tetragonal Br2CuLi (P-4m2), atomically thin sheet, N = 2 layers; PBE+D3(BJ); conduction band minimum below the vacuum level 3.30 eV
HgZnSeTe (R3m), (11-20) surface, 4.3 Å film; PBEsol; conduction band minimum below the vacuum level 3.78 eV
monoclinic NbO4Y (P2/c), (001) facet, 7.9 Å thick; PBE0@PBE; conduction band minimum below the vacuum level 2.45 eV
trigonal ordered LiCl0.5Br0.5 (P3m1), (11-20) facet, 4.0 Å thick; HSE06; conduction band minimum below the vacuum level 1.68 eV
monoclinic ordered W0.5Mo0.5Se2 (C2/m), atomically thin sheet, layer number N = 1; PBE+D3(BJ); conduction band minimum below the vacuum level 3.65 eV
orthorhombic ordered Cd0.5Zn0.5Se (Pmc21), (010) facet, 21.6 Å thick; LDA; conduction band minimum below the vacuum level 4.56 eV
YAlO3 (R-3c), (11-20) surface, 7.9 Å film; PBEsol; conduction band minimum below the vacuum level 2.51 eV
Ag2CO3 (P21/m), (001) surface, 4.9 Å film; r²SCAN; conduction band minimum below the vacuum level 4.12 eV
trigonal ordered In0.5Ga0.5Se (P-3m1), atomically thin sheet, N = 4 layers; PBEsol+D3(BJ); conduction band minimum below the vacuum level 4.54 eV
Ge3SSeTe (Cm), (010) surface, 6.0 Å film; PBEsol; conduction band minimum below the vacuum level 4.42 eV
hexagonal ordered Si0.5Sn0.5 (P63mc), (11-20) facet, H-terminated 6.3 Å slab; r²SCAN; conduction band minimum below the vacuum level 2.97 eV
rhombohedral BrClNi (R3m), atomically thin sheet, N = 2 layers; PBE+D3(BJ) (remark: doubtful); conduction band minimum below the vacuum level 4.99 eV
InGaSSe (R3m), sheet, 2 layers; HSE06@PBE (remark: doubtful); conduction band minimum below the vacuum level 4.41 eV
β-GaS (P63/mmc), atomically thin sheet, N = 2 layers; r²SCAN+D3(BJ)-ATM; conduction band minimum below the vacuum level 3.77 eV
scheelite-type GeHfO4, (001) facet, 10.5 Å thick; PBEsol; conduction band minimum below the vacuum level 3.85 eV
TiO2(B) (C2/m), (100) surface, 11.6 Å film; revPBE; conduction band minimum below the vacuum level 4.46 eV [experimental value: TiO2 (rutile, P42/mnm): electron affinity 3.9 eV (approximate)]
rhombohedral BiSbSe2Te (R3m), atomically thin sheet, N = 3 layers; LDA; conduction band minimum below the vacuum level 5.10 eV
trigonal CsI2In (P-3m1), (10-10) facet, 9.0 Å thick; PBE; conduction band minimum below the vacuum level 2.59 eV
monoclinic KS2Sb (C2/c), (001) facet, 5.8 Å thick; PBE0@PBE; conduction band minimum below the vacuum level 2.79 eV
W2SSe3 (P21/m), sheet, 1 layer; PBE+D3(BJ) (remark: doubtful); conduction band minimum below the vacuum level 3.36 eV
diamond (C), (111) facet, H-terminated 8.2 Å slab; PBEsol; conduction band minimum below the vacuum level 0.85 eV
ST12 Ge, (001) facet, H-terminated 9.0 Å slab; PBE; conduction band minimum below the vacuum level 3.82 eV
CdZnSSe (P3m1), (11-20) surface, 6.1 Å film; PBE; conduction band minimum below the vacuum level 3.94 eV
orthorhombic O2Si (Pna21), (100) facet, 10.2 Å thick; RPBE; conduction band minimum below the vacuum level 4.34 eV [experimental value: O2Si (phase not stated): electron affinity 0.9 eV]